DFT results

Within PBEsol, zinc-blende BP (space group F-43m, No. 216) (-1.5% uniaxial strain along [111]) is found to have a static dielectric constant ε0 of 9.4. Measurements on unstrained BP (zincblende, F-43m) find a static permittivity of 11 (300 K).